MgCrO4 in Cmcm, self-trapped electron / r²SCAN / energy gain of the trapped state over the delocalized state: 0.43 eV / level position below the CBM: 1.18 eV / lattice distortion energy: 0.75 eV / hopping barrier: 0.19 eV
ZnTi(BO₃)₂ in P2₁/c, monoclinic, hole self-trapping / r²SCAN / energy gain of the trapped state over the delocalized state: 0.75 eV / level position above the VBM: 1.96 eV / lattice distortion energy: 1.21 eV / hopping barrier: 0.26 eV
MgZrIrIn in F4̄3m, cubic, hole self-trapping / r²SCAN (remark: no self-trapped carrier was found) / energy gain of the trapped state over the delocalized state: 0.00 eV
Sc₂SeS₂ in Immm, orthorhombic, hole self-trapping / r²SCAN (remark: no self-trapped carrier was found) / energy gain of the trapped state over the delocalized state: 0.00 eV
Ca₄Nb₂O₉ in P2₁/c, monoclinic, hole self-trapping / r²SCAN / energy gain of the trapped state over the delocalized state: 1.05 eV / level position above the VBM: 2.44 eV / lattice distortion energy: 1.39 eV
MgSiAsP in Cc, monoclinic, hole self-trapping / r²SCAN (remark: no self-trapped carrier was found) / energy gain of the trapped state over the delocalized state: 0.00 eV
KHfS₂F in P2₁/m, monoclinic, hole self-trapping / r²SCAN / energy gain of the trapped state over the delocalized state: 0.26 eV / level position above the VBM: 1.15 eV / lattice distortion energy: 0.89 eV / hopping barrier: 0.08 eV
Ge2S3 in Pnma, self-trapped hole / r2SCAN+rVV10 (remark: no self-trapped carrier was found) / energy gain of the trapped state over the delocalized state: 0.00 eV
rhombohedral LaAlO3 in R-3c, self-trapped electron / r²SCAN (remark: no self-trapped carrier was found) / energy gain of the trapped state over the delocalized state: 0.00 eV
KSc₂F₇ in Cmmm, orthorhombic, electron self-trapping / r²SCAN / energy gain of the trapped state over the delocalized state: 0.97 eV / level position below the CBM: 2.45 eV / lattice distortion energy: 1.48 eV / hopping barrier: 0.34 eV
BaZrO₃ in I4/mcm, tetragonal, hole self-trapping / r²SCAN / energy gain of the trapped state over the delocalized state: 0.36 eV / level position above the VBM: 1.34 eV / lattice distortion energy: 0.98 eV
NASICON-type NaHf₂(AsO₄)₃, hole self-trapping / r²SCAN / energy gain of the trapped state over the delocalized state: 0.77 eV / level position above the VBM: 2.33 eV / lattice distortion energy: 1.56 eV / hopping barrier: 0.31 eV
YPSe3S in P-1, self-trapped electron / r2SCAN+rVV10 (remark: no self-trapped carrier was found) / energy gain of the trapped state over the delocalized state: 0.00 eV
GaSe in C2/m, self-trapped electron / r2SCAN+rVV10 (remark: no self-trapped carrier was found) / energy gain of the trapped state over the delocalized state: 0.00 eV
double perovskite Sr₂MgMoO₆ in I4/m, tetragonal, hole self-trapping / r²SCAN / energy gain of the trapped state over the delocalized state: 0.55 eV / level position above the VBM: 1.76 eV / lattice distortion energy: 1.21 eV / hopping barrier: 0.31 eV
Ba₂WO₃F₄ in Cc, monoclinic, electron self-trapping / r²SCAN / energy gain of the trapped state over the delocalized state: 0.74 eV / level position below the CBM: 1.74 eV / lattice distortion energy: 1.00 eV / hopping barrier: 0.06 eV
B₄C in Cm, monoclinic, electron self-trapping / r²SCAN (remark: no self-trapped carrier was found) / energy gain of the trapped state over the delocalized state: 0.00 eV
Cd₃TeS₂ in Fdd2, orthorhombic, hole self-trapping / r2SCAN+rVV10 (remark: no self-trapped carrier was found) / energy gain of the trapped state over the delocalized state: 0.00 eV
ZrP₂O₇ in Pnnm, orthorhombic, hole self-trapping / r²SCAN (remark: The perfect crystal gains by a distortion that a defect or a carrier set off in another calculation, so it is probably unstable at 0 K, and these numbers are for the undistorted form) / energy gain of the trapped state over the delocalized state: 0.89 eV / level position above the VBM: 2.38 eV / lattice distortion energy: 1.46 eV / hopping barrier: 0.44 eV
hexagonal BaAl2O4 in P63, self-trapped hole / r²SCAN / energy gain of the trapped state over the delocalized state: 0.84 eV / level position above the VBM: 2.19 eV / lattice distortion energy: 1.35 eV
Cu3PSe3S in Cm, self-trapped hole / r²SCAN (remark: no self-trapped carrier was found) / energy gain of the trapped state over the delocalized state: 0.00 eV
Ca₂Al₂O₅ in Fmmm, orthorhombic, hole self-trapping / r²SCAN / energy gain of the trapped state over the delocalized state: 0.36 eV / level position above the VBM: 1.29 eV / lattice distortion energy: 0.93 eV / hopping barrier: 0.12 eV
Y₃ScO₆ in R3̄, rhombohedral, electron self-trapping / r²SCAN / energy gain of the trapped state over the delocalized state: 0.56 eV / level position below the CBM: 1.63 eV / lattice distortion energy: 1.07 eV
Cu₆TaNbSe₈ in F4̄3m, cubic, hole self-trapping / r²SCAN (remark: no self-trapped carrier was found) / energy gain of the trapped state over the delocalized state: 0.00 eV